Task: estimate the r2SCAN result for Pd₃Te₂(110) surface [Cmcm, no. 63] (7.4 Å thick film).
Answer: mean density of states in a window of roughly ±0.2 eV centred on EF 0.391 states/eV per atom

Task: estimate the PBEsol result for ordered Hf₀.₅Zr₀.₅N(010) surface [C2/m, no. 12] (4.7 Å thick film).
Answer: mean density of states in a window of roughly ±0.2 eV centred on EF 0.650 states/eV per atom

Task: estimate the r2SCAN result for Cr₅Ir(110) surface [P4/mmm, no. 123] (8.0 Å thick film) (remark: doubtful).
Answer: mean density of states in a window of roughly ±0.2 eV centred on EF 0.843 states/eV per atom, near-EF spin polarization 35.58 % and maximum spin magnetic moment on a single atom 2.887 μB

Task: estimate the r2SCAN result for TiNi₃(100) surface [I4/mmm, no. 139] (7.1 Å thick film).
Answer: mean density of states in a window of roughly ±0.2 eV centred on EF 0.848 states/eV per atom

Task: estimate the mBEEF result for VNi₂Zn [P4/mmm, no. 123].
Answer: mean density of states in a window of roughly ±0.2 eV centred on EF 0.604 states/eV per atom and mean Fermi velocity ⟨vF⟩ 3.926 10⁵ m/s

Q: What does SOGGA give for MoRhCo₂ [P3m1, no. 156]?
A: The mean density of states in a window of roughly ±0.2 eV centred on EF is 1.082 states/eV per atom, the mean Fermi velocity ⟨vF⟩ is 3.060 10⁵ m/s, the near-EF spin polarization is -28.30 % and the maximum spin magnetic moment on a single atom is 1.744 μB.

Task: estimate the vdW-DF2 result for a (001)-oriented film of MgCu₄P₂ (roughly 9 angstroms thick, using the ordered phase's crystallographic axes).
Answer: mean density of states in a window of roughly ±0.2 eV centred on EF 0.161 states/eV per atom

Task: estimate the r2SCAN result for a (100)-oriented film of HfPd₂Au₆ (roughly 12 angstroms thick, using the ordered phase's crystallographic axes, outermost gold atoms replaced by silver).
Answer: mean density of states in a window of roughly ±0.2 eV centred on EF 0.417 states/eV per atom

Q: What does r2SCAN give for Nb₂B₃(001) surface [Cmcm, no. 63] (9.3 Å thick film)?
A: The mean density of states in a window of roughly ±0.2 eV centred on EF is 0.285 states/eV per atom.

Q: What does r2SCAN give for Pd₃NiZn₂(010) surface [Cmmm, no. 65] (19.0 Å thick film)?
A: The mean density of states in a window of roughly ±0.2 eV centred on EF is 0.445 states/eV per atom and the maximum spin magnetic moment on a single atom is 1.018 μB.

Task: estimate the r2SCAN+rVV10 result for AuCrTe₂(112̄0) surface [R3̄m, no. 166] (7.9 Å thick film).
Answer: mean density of states in a window of roughly ±0.2 eV centred on EF 0.118 states/eV per atom, near-EF spin polarization 57.26 % and maximum spin magnetic moment on a single atom 3.522 μB

Q: What does LDA give for LaPb(001) surface [I4₁/amd, no. 141] (22.1 Å thick film)?
A: The mean density of states in a window of roughly ±0.2 eV centred on EF is 0.658 states/eV per atom.

Task: estimate the HSE06 result for a (101)-oriented film of Ti₂WSi₂ (roughly 11 angstroms thick, using the ordered phase's crystallographic axes, outermost titanium atoms replaced by zirconium).
Answer: mean density of states in a window of roughly ±0.2 eV centred on EF 0.323 states/eV per atom

Task: estimate the PBEsol result for Ti₂RuAu(110) surface [P4/mmm, no. 123] (6.4 Å thick film).
Answer: mean density of states in a window of roughly ±0.2 eV centred on EF 0.892 states/eV per atom

Q: What does PBEsol give for Zr₄ZnGa(101) surface [P4/mcc, no. 124] (6.1 Å thick film)?
A: The mean density of states in a window of roughly ±0.2 eV centred on EF is 1.168 states/eV per atom.

Q: What does LDA give for D019 WIr₃(101̄0) surface (4.8 Å thick film) (remark: doubtful)?
A: The mean density of states in a window of roughly ±0.2 eV centred on EF is 1.070 states/eV per atom.

Q: What does HISS give for Co4PdNi [Amm2] (remark: doubtful: the run may have ended in a false, metastable or unconverged electronic or spin state)?
A: The mean density of states in a window of roughly ±0.2 eV centred on EF is 0.209 states/eV per atom, the near-EF spin polarization is -6.02 % and the maximum spin magnetic moment on a single atom is 2.253 μB.

Q: What does HSEsol give for the (110) surface of CaZr4Zn5 [P4/mmm] (9.5 Å film)?
A: The mean density of states in a window of roughly ±0.2 eV centred on EF is 0.554 states/eV per atom.

Task: estimate the r2SCAN result for a (010)-oriented film of Co₅Pt₆Cu (t_film ≈ 11 Å, surface ∥ parent {110}_tet).
Answer: mean density of states in a window of roughly ±0.2 eV centred on EF 0.779 states/eV per atom, near-EF spin polarization -57.68 % and maximum spin magnetic moment on a single atom 2.274 μB

Task: estimate the PBEsol result for the (001) surface of YZn2Sn2 [Cmcm] (4.3 Å film) (remark: doubtful).
Answer: mean density of states in a window of roughly ±0.2 eV centred on EF 0.664 states/eV per atom

Q: What does PBEsol+SOC give for Mn₅Al(100) surface [Cmmm, no. 65] (3.9 Å thick film) (remark: doubtful)?
A: The mean density of states in a window of roughly ±0.2 eV centred on EF is 1.624 states/eV per atom, the maximum spin magnetic moment on a single atom is 2.145 μB and the maximum on-site orbital magnetic moment (absolute value) is 0.010 μB.

Q: What does HSE06 give for SnSiTe3 [P-31m]?
A: The mean density of states in a window of roughly ±0.2 eV centred on EF is 0.327 states/eV per atom.

Task: estimate the TM result for MgHfAs₂(101̄0) surface [R3̄m, no. 166] (4.4 Å thick film).
Answer: mean density of states in a window of roughly ±0.2 eV centred on EF 0.364 states/eV per atom

Q: What does HSE06 give for Pd₄Au₅ [Immm, no. 71]?
A: The mean density of states in a window of roughly ±0.2 eV centred on EF is 0.268 states/eV per atom.

Task: estimate the r2SCAN+SOC result for Nb₂Se(100) surface [C2/m, no. 12] (13.9 Å thick film).
Answer: mean density of states in a window of roughly ±0.2 eV centred on EF 0.465 states/eV per atom

Q: What does PBEsol give for Mn₂AuC [R3̄m, no. 166]?
A: The mean density of states in a window of roughly ±0.2 eV centred on EF is 0.678 states/eV per atom, the mean Fermi velocity ⟨vF⟩ is 2.953 10⁵ m/s, the near-EF spin polarization is -10.74 % and the maximum spin magnetic moment on a single atom is 2.222 μB.

Task: estimate the r2SCAN+D3(BJ) result for ordered Hf₀.₅Zr₀.₅Ge(010) surface [Pmc2₁, no. 26] (10.7 Å thick film).
Answer: mean density of states in a window of roughly ±0.2 eV centred on EF 0.664 states/eV per atom

Task: estimate the r2SCAN+SOC result for MoAl [Fd3̄m, no. 227].
Answer: mean density of states in a window of roughly ±0.2 eV centred on EF 0.240 states/eV per atom

Task: estimate the HLE17 result for ZrTaIr₂(110) surface [P4/mmm, no. 123] (8.4 Å thick film).
Answer: mean density of states in a window of roughly ±0.2 eV centred on EF 1.031 states/eV per atom

Q: What does HSE06 give for the (11-20) surface of Ru3PtAl4 [R-3m] (4.2 Å film)?
A: The mean density of states in a window of roughly ±0.2 eV centred on EF is 0.569 states/eV per atom.

Q: What does PBEsol give for Nb₃WMo₆(010) surface [P2₁/m, no. 11] (8.9 Å thick film)?
A: The mean density of states in a window of roughly ±0.2 eV centred on EF is 0.803 states/eV per atom.

Task: estimate the r2SCAN result for MgNiSi(010) surface [Pnma, no. 62] (5.9 Å thick film).
Answer: mean density of states in a window of roughly ±0.2 eV centred on EF 0.386 states/eV per atom